Simulation summary

crystal & case & functional & remark & ETS − EIS without zero-point energy [eV] \\
\hline
near-surface F diffusion into the Al-terminated RuAl(100) slab & the most weakly bound atom of an adsorbed layer of 5.6 F atoms/nm² (4 per cell), with the others left on the surface, from its most stable site up to 2.15 Å deep to that 2.15 to 4.3 Å deep & BEEF-vdW on rescaled rev-vdW-DF2 geometries & not checked against measurements; the shallow and deep sites lie at nearly one depth; metastable, as a structure with another adatom moved lies lower; the saddle leads to a state with another adatom moved; not the effective barrier, as the route passes a lower minimum that would trap the atom & 0.08 \\
Cl diffusion toward the surface at the Si-terminated (021) face of C49-phase TiSi2 & axes a < c < b, 1.2 Cl atoms/nm², from its most stable site 2.37 to 4.73 Å deep to that up to 2.37 Å deep & BEEF-vdW on rescaled rev-vdW-DF2 geometries & not checked against measurements; the real surface would probably be partly covered by its own adatoms; metastable, as a structure with a displaced host atom lies over 1 eV lower; the saddle leads to a state with a displaced host atom; not the effective barrier, as the route passes a lower minimum that would trap the atom & 0.72 \\
Cl out-diffusion at Sc-terminated ScSi(010) & axes c < a < b, 1.7 Cl atoms/nm², from its most stable site 2.15 to 4.3 Å deep to that on the surface & BEEF-vdW on rescaled rev-vdW-DF2 geometries & not checked against measurements; metastable, as a structure with a displaced host atom lies over 1 eV lower; the saddle leads to a state with a displaced host atom; not the effective barrier, as the route passes a lower minimum that would trap the atom & 1.35 \\
F diffusing outward at the Al-terminated γ-phase TiAl(110) surface & indices of the four-atom cell, the most weakly bound atom of an adsorbed layer of 4.4 F atoms/nm² (3 per cell), with the others left on the surface, from its most stable site 2.15 to 5 Å deep to that up to 2.15 Å deep & rev-vdW-DF2 & not checked against measurements; not the effective barrier, as the route passes a lower minimum that would trap the atom & 0.42 \\
outward C diffusion at stepped Ru(10-15) & 1.0 C atoms/nm², from its most stable site up to 2.15 Å deep to that on the surface & r2SCAN+rVV10 on rescaled rev-vdW-DF2 geometries & not checked against measurements; a lower route may have been missed; not the effective barrier, as the route passes a lower minimum that would trap the atom & 0.08 \\
B diffusing inward at the Si-terminated hexagonal MoSi2(10-11) surface & 1.4 B atoms/nm², from its most stable site up to 2.15 Å deep to that 2.15 to 4.3 Å deep & BEEF-vdW on rescaled rev-vdW-DF2 geometries & not checked against measurements; the saddle leads to a state with a displaced host atom; not the effective barrier, as the route passes a lower minimum that would trap the atom & 1.41 \\
inward diffusion of Cl at the Si-terminated IrSi(011) surface & axes b < a < c, 1.3 Cl atoms/nm², from its most stable site up to 2.15 Å deep to that 2.15 to 4.3 Å deep & rev-vdW-DF2 & not checked against measurements; a host atom moved far off its site; metastable, as a structure with a displaced host atom lies over 1 eV lower; a whole plane shifted sideways, so it may depend on the slab's size; a lower minimum on the outer side makes the barrier from there higher; the saddle leads to a state with a displaced host atom; not the effective barrier, as the route passes a lower minimum that would trap the atom & 0.70 \\